Computed values

Zr6B2CS3 (space group P-1, #2), neutral V_S (site 1 of 2), 36 atoms/cell by DFT-r2SCAN → near-Fermi-level density of states (DOS, window half-width ≈ 0.4 eV) 0.312 states/eV per atom
FePd2Ni5 (space group I4/mmm, #139), (100) facet, t_film = 7.3 Å by DFT-PBEsol → near-Fermi-level density of states (DOS, window half-width ≈ 0.2 eV) 1.169 states/eV per atom, spin polarization near the Fermi level -65.46 %, maximum site-projected spin moment 3.004 Bohr magnetons
Ti8PdSi2Sb4 (space group C2, #5), neutral Pd_Si, 30-atom supercell, referenced to the pure elements by DFT-r2SCAN → E_form 1.33 eV
Fe7B3 (space group P63mc, #186), neutral B_Fe (site 1 of 3), 40-atom cell, Fe-rich growth conditions by DFT-HSE06 (remark: doubtful: it includes the strain energy of another functional's geometry) → E_form 2.67 eV
V2MnPd8 (space group C2/m, #12) by SevenNet-l3i5 (machine-learned potential) → bulk modulus 139 GPa
wolfram (W), Bi_W, sublattice concentration 1/32 by revTPSS (remark: doubtful: it includes the strain energy of another functional's geometry) → substitution energy 3.33 eV
Ni2InTaO6 (space group R3, #146), Se_O (site 1 of 2), sublattice concentration 1/24 by DFT-r2SCAN → net magnetic moment of the simulation cell (spin only) 0.000 Bohr magnetons, maximum site-projected spin moment 1.645 Bohr magnetons
HfTaB4 (space group P6/mmm, #191), (11-20) facet, t_film = 9.3 Å by DFT-PBEsol → near-Fermi-level density of states (DOS, window half-width ≈ 0.2 eV) 0.167 states/eV per atom